Computed values

GaO in Immm, biaxially strained by +3% in the (001) plane by PBEsol → energy relative to the unstrained cell 15.85 meV/atom, mean in-plane stress, positive in tension 6.648 GPa